First-principles data

SevenNet-l3i5 (machine-learned potential) run on Pd2AsTe in P21/c, Sb substituting for As, 1 in 8 (remark: doubtful: it relaxed to a cell whose proportions differ from the given one's by over 8%) finished: substitution energy E_sub = -0.2 eV
PET-MAD-S 1.6 (machine-learned potential) run on Ba4SbI5 in C2/m (remark: doubtful) finished: heat of formation = -2.1 eV per atom
r2SCAN run on VK2Cl3F in Immm, (0 1 0) surface plane, film thickness 9.8 Å (remark: not the ground state) finished: surface energy γ = 0.3 J m⁻²
N12-SX run on OsBa2H6 in Fm-3m, (1 1 1) surface plane, film thickness 4.6 Å finished: conduction band minimum below the vacuum level = 1.2 eV
r2SCAN run on β-CrRbCl3, (1 1 0) surface plane, film thickness 12.0 Å (remark: not the ground state) finished: total magnetic moment per atom = 0.8 μB/atom
r2SCAN+rVV10 run on TiTa2O6 in P42/mnm finished: density of states within about 0.4 eV of the Fermi energy = 0.392 states/eV per atom, near-EF spin polarization = 42.35 %, largest atomic spin magnetic moment = 0.916 μB
MS-PBEl run on Y2Ge in P31m, aluminum on the germanium site (site 2 of 2), 1 out of 9 (remark: doubtful: it includes the strain energy of another functional's geometry) finished: substitution energy E_sub = 1.2 eV
GAM run on TiMn2S4 in Cm (remark: doubtful: it includes the strain energy of another functional's geometry) finished: heat of formation = -0.3 eV per atom